r2SCAN+rVV10 gives gaseous GaF2I a dimerisation energy per dimer, negative if bound of -1.79 eV. HSE06-D3(BJ)//r2SCAN+rVV10 predicts that gaseous AlHF2 (remark: only r2SCAN+rVV10 has a lab check's verdict) has a dimerisation energy per dimer, negative if bound of -1.97 eV. rev-vdW-DF2//r2SCAN+rVV10 gives gaseous InF2(NMe2) (remark: only r2SCAN+rVV10 has a lab check's verdict) a dimerisation energy per dimer, negative if bound of -2.37 eV.